| Formula | Space group | Case | Theory | Remark | Segregation energy at the site closest to the fault plane (negative = bound) [eV] |
|---|---|---|---|---|---|
| SiC | F-43m | Pb replacing Si at the coherent twin interface with (111) twin plane, rotation-type twin, total supercell charge 0 | HSE06 on r2SCAN geometries | not checked against measurements | -0.047 |
| Ag | Fm-3m | lanthanum replacing silver at the intrinsic stacking fault on the (111) plane | r2SCAN (VASP) | not checked against measurements | -0.038 |